Computed values

Calculations on zinc lead sulfide (ZnPb3S4) in No. 12 with DFT (PBEsol) yield a bulk modulus B0 of 41 GPa.

With PET-OMat-S (machine-learned potential), we obtain for HfSi4C5 in No. 8 a bulk modulus B0 of 138 GPa.

With HSEsol+SOC, we obtain for ZnBeGe2P2As2 in No. 1 a bulk modulus B0 of 85 GPa.

Calculations on Cu2InBSe4 in I-4 with r2SCAN meta-GGA yield a bulk modulus B0 of 75 GPa.

Calculations on yttrium iron gallium carbide (YFe2Ga2C) in No. 123 with DFT (PBEsol) yield a bulk modulus B0 of 170 GPa.

Calculations on Be2Si2N3Sb in No. 5 with DFT (PBEsol) yield a bulk modulus B0 of 92 GPa.

With DFT (PBEsol), we obtain for yttrium carbide (Y4C3) in No. 220 a bulk modulus B0 of 86 GPa.

Calculations on strontium gold tin silicide (SrAuSn2Si) in No. 107 with HSE06 hybrid DFT yield a bulk modulus B0 of 66 GPa.

Calculations on Cd7Se5Te2 in No. 160 with Stillinger-Weber (force field) yield a bulk modulus B0 of 49 GPa.

Calculations on Mg3Pd3In in R-3m with DFT (PBEsol) yield a bulk modulus B0 of 94 GPa.

With DFT (PBEsol), we obtain for silver sodium tin iodide (AgNaSn2I6) in No. 146 a bulk modulus B0 of 21 GPa.

With SevenNet-0 (machine-learned potential), we obtain for GeTe3 in No. 123 a bulk modulus B0 of 47 GPa.

Calculations on BaCaCO3F2 in P63/mmc with SevenNet-0 (machine-learned potential) yield a bulk modulus B0 of 49 GPa.

Calculations on Fe3Ru3Zr2HfSi3 in No. 44 with DFT (PBEsol) yield a bulk modulus B0 of 231 GPa.

Calculations on SnGe4Si in No. 44 with DFT (PBEsol) yield a bulk modulus B0 of 64 GPa.

With DFT (PBEsol), we obtain for TaW2N3 in Cm a bulk modulus B0 of 390 GPa.

Calculations on rock-salt lanthanum phosphide in No. 225 with r2SCAN meta-GGA yield a bulk modulus B0 of 76 GPa. In experiments on it, the bulk modulus is 67 GPa.

Calculations on intermetallic AuPbBi in No. 216 with HSE06 hybrid DFT yield a bulk modulus B0 of 63 GPa.

Calculations on magnesium cadmium zinc oxide (MgCdZn2O4) in No. 160 with MACE-MPA-0 (machine-learned potential) yield a bulk modulus B0 of 109 GPa.

Calculations on magnesium zinc selenide (MgZn2Se3) in No. 115 with PET-OMAD-S (machine-learned potential) yield a bulk modulus B0 of 56 GPa.

With PET-OMat-S+D3(BJ) (machine-learned potential), we obtain for silver scandium aluminum oxide (Ag2ScAlO4) in No. 187 (2/2 SL) a bulk modulus B0 of 138 GPa.

With HSE06 hybrid DFT, we obtain for yttrium zinc phosphide (YZnP) in No. 187 a bulk modulus B0 of 92 GPa.

Calculations on lead selenide (Pb6Se5) in No. 12 with PET-OMat-S (machine-learned potential) yield a bulk modulus B0 of 31 GPa.

With DFT (PBEsol), we obtain for intermetallic HfCuIn in No. 186 a bulk modulus B0 of 118 GPa.